Ba<sub>2</sub>HfSTe<sub>2</sub>Se [Immm], ε<sub>biax</sub> = -0.8% in the (010) plane by HSE06 -> calculated smallest direct gap 0.812 eV, energy relative to the unstrained cell 1.771 meV/atom, mean in-plane stress, positive in tension -0.863 GPa